Calculated properties

isolated Fe⁰–Sn⁰ atom pair, lowest electronic state found, relative to the separated-atom limit by scalar-relativistic r2SCAN (remark: not checked against measurements) => energy relative to the separated atoms at R = 0.7 Å 616.9 eV, energy relative to the separated atoms at R = 0.8 Å 377.6 eV, energy relative to the separated atoms at R = 0.9 Å 241.4 eV, energy relative to the separated atoms at R = 1 Å 156.9 eV, energy relative to the separated atoms at R = 1.1 Å 101.4 eV, energy relative to the separated atoms at R = 1.2 Å 65.23 eV